Computed values

According to HSE06, an oxygen–germanium defect pair (Oᵢ–Ge_{La}) in A-type lanthanum oxide (charge +2, spin 1/2, about C1 symmetry, nucleus: La with 7 O at 2.31 to 2.72 Å, 3.64 Å from the atom with the most spin) (remark: the isotropic part lacks core polarization) has an A_iso(¹³⁹La) of 12.5 MHz and an anisotropic ¹³⁹La hyperfine coupling constant b (A∥ = a + 2b) of 8.41 MHz.